First-principles data

TaRhCu4 (F-43m), Pt substituting for Rh, 1 in 4
functional: r²SCAN
density of states within about 0.4 eV of the Fermi level: 0.399 states/eV per atom

Ga4 Ir1 La2 Pd3 (P-4m2, no. 115)
functional: r²SCAN
density of states within about 0.4 eV of the Fermi level: 0.607 states/eV per atom

Ge1 Pt2 (P31m, no. 157), cobalt substitutional on germanium (CoGe) (site 1 of 2), site fraction 1/9
functional: GGA-PBEsol
density of states within about 0.4 eV of the Fermi level: 0.463 states/eV per atom
spin polarisation near the Fermi level: -25.65 %
net spin moment of the cell: 3.319 μB
largest spin moment on one atom: 2.003 μB

Bi3 Y4 (I-43d, no. 220), neutral bismuth interstitial (Bi_{i}), periodic cell with 28 atoms
functional: LAK
density of states within about 0.4 eV of the Fermi level: 0.749 states/eV per atom

Al1 Cu1 Mg3 Y3 Zn1 (P-6, no. 174)
functional: GGA-PBEsol
density of states within about 0.4 eV of the Fermi level: 0.726 states/eV per atom

Hf1 N4 Nb2 Zr1 (P-6m2, no. 187), neutral hafnium vacancy (VHf), periodic cell with 32 atoms
functional: MGGAC
density of states within about 0.4 eV of the Fermi level: 0.299 states/eV per atom

SrYIr4 (F-43m)
functional: HSE
density of states within about 0.4 eV of the Fermi level: 0.579 states/eV per atom

3R-NbSe2 (R3m)
functional: HSE06+D3(BJ)
density of states within about 0.4 eV of the Fermi level: 0.596 states/eV per atom

Au4 Pd3 Y1 (C2/m, no. 12), neutral yttrium-on-palladium antisite (YPd) (next to 8 Au and 4 Pd), periodic cell with 32 atoms
functional: rMS-RPBEl
density of states within about 0.4 eV of the Fermi level: 0.440 states/eV per atom

Zr6InC (R-3), N substituting for C, 1 in 4
functional: GGA-PBEsol
density of states within about 0.4 eV of the Fermi level: 0.995 states/eV per atom

Al15 Co4 Ga1 Ir8 Rh4 (R3m, no. 160)
functional: HSE
density of states within about 0.4 eV of the Fermi level: 0.264 states/eV per atom

Ga5 Ru1 Sc1 (P4/mmm, no. 123), hafnium substitutional on scandium (HfSc), site fraction 1/4
functional: r²SCAN
density of states within about 0.4 eV of the Fermi level: 0.338 states/eV per atom

In3 Sb1 Se2 (I4/mmm, no. 139), neutral antimony-on-indium antisite (SbIn) (next to 1 Sb and 5 Se), periodic cell with 30 atoms
functional: HISS
density of states within about 0.4 eV of the Fermi level: 0.255 states/eV per atom

Al3 Pd1 Rh2 Zr3 (P31m, no. 157), cobalt substitutional on rhodium (CoRh), site fraction 1/6
functional: GGA-PBEsol
density of states within about 0.4 eV of the Fermi level: 0.518 states/eV per atom

ordered Ta0.5Nb0.5C (R3m, no. 160), sulfur substitutional on carbon (SC) (site 5 of 8), S doping level: 12.5%
functional: r²SCAN
density of states within about 0.4 eV of the Fermi level: 0.335 states/eV per atom

Ga12 Pt1 Y4 (Im-3m, no. 229)
functional: r²SCAN
density of states within about 0.4 eV of the Fermi level: 0.227 states/eV per atom

Al3 As2 Ga5 N6 (P3m1, no. 156)
functional: SCAN+rVV10
density of states within about 0.4 eV of the Fermi level: 0.095 states/eV per atom

Ga1 Ir4 Y4 (C2/m, no. 12), neutral gallium-on-iridium antisite (GaIr) (9-fold site), periodic cell with 27 atoms
functional: BEEF-vdW
density of states within about 0.4 eV of the Fermi level: 0.643 states/eV per atom

Al1 In2 (Fddd, no. 70), neutral aluminum-on-indium antisite (AlIn) (13-fold site), periodic cell with 36 atoms
functional: HSE
density of states within about 0.4 eV of the Fermi level: 0.399 states/eV per atom

La1 N2 (I4/mmm, no. 139)
functional: MS0
density of states within about 0.4 eV of the Fermi level: 0.558 states/eV per atom

Cu6 Pt1 Zn1 (P-6m2, no. 187), gold substitutional on copper (AuCu) (site 1 of 2), site fraction 1/18
functional: HISS
density of states within about 0.4 eV of the Fermi level: 0.243 states/eV per atom

Ga5 In1 N5 Sb1 (P3m1, no. 156), arsenic substitutional on nitrogen (AsN) (site 3 of 5), site fraction 1/15
functional: r²SCAN
density of states within about 0.4 eV of the Fermi level: 0.117 states/eV per atom

rhombohedral BaBiO3 (R-3, no. 148)
functional: GGA-PBEsol
remark: doubtful: the average over energy may be far from the value at the Fermi level itself, and can even change the other way
density of states within about 0.4 eV of the Fermi level: 0.079 states/eV per atom

Mg2RhIn3 (Pmma), neutral H interstitial, 24-atom cell
functional: DFT-LDA
density of states within about 0.4 eV of the Fermi level: 0.317 states/eV per atom

LaIr4Se8 (R-3m), Cl substituting for Se (site 1 of 2), 1 in 16
functional: TPSS
density of states within about 0.4 eV of the Fermi level: 0.288 states/eV per atom

Ca1 Y1 Zn10 (Pmmm, no. 47)
functional: r²SCAN
density of states within about 0.4 eV of the Fermi level: 0.296 states/eV per atom

Ag2 In1 Mg2 (P4/mbm, no. 127), zinc substitutional on indium (ZnIn), site fraction 1/6
functional: GGA-PBEsol
remark: doubtful
density of states within about 0.4 eV of the Fermi level: 0.265 states/eV per atom

Ca2 In1 Ni4 Sb3 (P-4m2, no. 115), neutral nickel vacancy (VNi) (site 1 of 3), periodic cell with 30 atoms
functional: r²SCAN+rVV10
density of states within about 0.4 eV of the Fermi level: 0.528 states/eV per atom

Sr2Au3Ag (Fmmm)
functional: vdW-DF
density of states within about 0.4 eV of the Fermi level: 0.344 states/eV per atom

Au1 Pt6 Rh1 (P4/mmm, no. 123), zinc substitutional on gold (ZnAu), site fraction 1/4
functional: r²SCAN
density of states within about 0.4 eV of the Fermi level: 1.347 states/eV per atom

Pt4 Si4 Ti3 (C2/m, no. 12), tin substitutional on silicon (SnSi) (next to 6 Pt and 3 Ti), site fraction 1/12
functional: r²SCAN+SOC
density of states within about 0.4 eV of the Fermi level: 0.501 states/eV per atom

Ti2Mo5CrN8 (P3m1), B substituting for N (site 4 of 8), 3.12% B
functional: r²SCAN
remark: doubtful
density of states within about 0.4 eV of the Fermi level: 0.420 states/eV per atom
spin polarisation near the Fermi level: -6.95 %
net spin moment of the cell: 0.764 μB
largest spin moment on one atom: 2.121 μB